At the DD-r2SCAN level, tantalum at the hafnium position neighboring lutetium at the hafnium position (TaHf–LuHf) in baddeleyite-type HfO2 (most stable configuration of each charge state) (remark: the supercell may bias an open shell's anisotropy; not checked against measurements) shows a dE_f/dε_∥ ((001) biaxial strain, tension positive, charge state +1, EF = E_VBM) of -31 meV/% and a strain coefficient of the formation energy for uniaxial stress along [100], tension positive, charge state q = +1, EF = VBM of 5 meV/%.
According to HSE, niobium at the tin position neighboring gallium at the tin position (NbSn–GaSn) in rutile SnO2 (most stable configuration of each charge state) (remark: the supercell may bias an open shell's anisotropy; not checked against measurements) has a dE_f/dε_∥ ((001) biaxial strain, tension positive, charge state +1, EF = E_VBM) of 56 meV/% and a strain coefficient of the formation energy for uniaxial stress along [100], tension positive, charge state q = +1, EF = VBM of 12 meV/%.